Simulation summary

In the lab, Nb2InC (P63/mmc) shows a band gap of 0 eV (a metal, no gap). rev-vdW-DF2 gives Nb2InC (space group R3m) a calculated energy gap of 0.0 eV.

DFT (r2SCAN) gives HfAsN (space group P4/nmm) a ΔHf of -1.3 eV/atom.

DFT (r2SCAN) gives ZnAl3 (space group P-6m2, #187) a ΔHf of 0.1 eV/atom.

PET-OMat-S (machine-learned potential) predicts that InAl3As3Bi (space group P3m1, #156) has a V/N of 27 Å³/atom.

hybrid DFT (HSE06) gives Hf6Ag5Au (space group Cmm2, #35) a ΔHf of -0.2 eV/atom.

G0W0+BSE gives Sc2InN3 (space group P-3m1) (at 8 GPa) a refractive index n at 589 nm with electron-hole interaction of 3.102.

MACE-MPA-0 (machine-learned potential) predicts that Ba10CaLa (space group I4/mmm, #139) (ε_biax = +2% in the (100) plane) has a V/N of 59 Å³/atom.

DFT (r2SCAN) gives Na2BeGeSe3S (space group P1, #1) (ε_biax = +1.5% in the (001) plane) (remark: doubtful: two programs disagree under PBEsol) an a-axis lattice constant of 6.412 angstrom, a unit-cell edge length b of 6.397 angstrom, a cell length c of 6.445 angstrom and a distance from sodium to the furthest atom in its first coordination sphere of 3.008 angstrom.

DFT (PBEsol) gives LaPt2Al2 (space group P4/mmm, #123) (in the LaPt2Zn2 lattice) (remark: without LO-TO splitting) a highest optical phonon frequency at Γ of 371 cm-1.

rVV10 gives MoTe3S8 (space group R-3m, #166) a magnetic moment per atom of 0.0 μB per atom.

DFT-LDA predicts that BaHOI (space group P63mc, #186) (pressure: 1.5 GPa) has a calculated energy gap of 3.7 eV.

PET-OMat-S (machine-learned potential) gives AgNbSe3 (space group Cmcm) (remark: without LO-TO splitting) a highest optical phonon frequency at Γ of 251 cm-1.

DFT (r2SCAN) predicts that Cu3Ir4Pb2 (space group P-3m1) (remark: without LO-TO splitting) has a highest optical phonon frequency at Γ of 213 cm-1.

In the lab, unstrained Mg2SiO4 (forsterite, Pnma) shows an optical gap of 7.5 eV (single crystal, onset of absorption, possibly excitonic, band gap may be higher, optical transmission). hybrid DFT (HSE06) predicts that dimagnesium silicate (space group Fd-3m, #227) (under uniaxial strain of +3% in the [111] direction, other dimensions fixed) has a calculated energy gap of 6.6 eV.

vdW-DF2 predicts that BaV2PdO8 (space group P-3, #147) has an elastic tensor component C13 of 31.68 GPa, an elastic tensor component C33 of 77.24 GPa, an elastic tensor component C44 of 38.84 GPa, a Poisson's ratio from the Hill-averaged bulk and shear moduli of 0.217, a polycrystalline longitudinal sound velocity of 4.306 km/s and a shear sound speed (polycrystalline) of 2.590 km/s.

DFT (PBEsol) predicts that Cu5Al (space group F-43m, #216) has an average DOS within approximately ±0.2 eV of the Fermi level of 0.444 states/eV per atom, a direction-averaged ωp of 7.469 eV and a (ρλ)_avg over directions of 7.662 10⁻¹⁶ Ω m².

DFT (PBEsol) gives Be2Sn2P3Sb (space group C2) (remark: without LO-TO splitting) a highest optical phonon frequency at Γ of 578 cm-1.

hybrid DFT (HSE06) predicts that PrAgO (space group P4/nmm) has a calculated energy gap of 0.0 eV.

hybrid DFT (HSE06) gives ZrTaV2Ge2 (space group P4mm, #99) an average DOS within approximately ±0.2 eV of the Fermi level of 0.290 states/eV per atom.

DFT (PBEsol) predicts that SrCr2Sb2 (space group P-3m1, #164) has a shear sound speed (polycrystalline) of 1.984 km/s and a θD^el of 221.0 K.

EV93 predicts that MgMoN2 (space group P63/mmc) (-0.8% uniaxial strain along [11-20]) has a calculated energy gap of 0.9 eV.

DFT (r2SCAN) gives Au5Ni (space group P4/mmm) (on the lattice of Pt5Ni) an average DOS within approximately ±0.2 eV of the Fermi level of 0.405 states/eV per atom.

DFT (PBEsol) predicts that half-Heusler magnesium silver antimonide has a bulk modulus B of 67 GPa.

DFT (PBEsol) predicts that Ca2TiPbO6 (space group Fm-3m) (remark: without LO-TO splitting) has a highest optical phonon frequency at Γ of 836 cm-1.

DFT (PBEsol) predicts that Mg6In2N (space group Fm-3m, #225) has a lowest zone-centre optic mode frequency (negative when imaginary) of 85.54 cm-1.

DFT (PBEsol) predicts that CdPb3Sn2S6 (space group Pm, #6) has a lowest zone-centre optic mode frequency (negative when imaginary) of 31.86 cm-1.

HSE03 gives CaLa2Te3 (space group P-3m1, #164) (sheared by +5.4% between the [0001] and [1-100] axes) a calculated energy gap of 0.0 eV.

HSEsol gives Zr3MoW2Si3 (space group Amm2, #38) an average DOS within approximately ±0.2 eV of the Fermi level of 0.681 states/eV per atom.

r2SCAN+rVV10 gives CaTi2Se5 (space group C2, #5) (remark: doubtful: it includes the strain energy of another functional's geometry) a ΔHf of -1.3 eV/atom.

DFT (PBEsol) predicts that GaAlPSb (space group P-4m2) has a lowest zone-centre optic mode frequency (negative when imaginary) of 54.44 cm-1, an average lattice thermal conductivity at room temperature of 19.76 W/(m K), a phonon thermal conductivity κph in the plane normal to c at room temperature of 22.74 W/(m K), a κL,c(300 K) of 13.80 W/(m K) and an isotopically pure lattice thermal conductivity κ_pure at room temperature, averaged over x, y and z of 20.23 W/(m K).

DFT (PBEsol) gives NiZnSn2O6 (space group R3, #146) a lowest zone-centre optic mode frequency (negative when imaginary) of 122.4 cm-1.

HISS gives W3MoS2Se6 (space group P3m1, #156) (ε_biax = +1.5% in the (0001) plane) a calculated energy gap of 0.6 eV.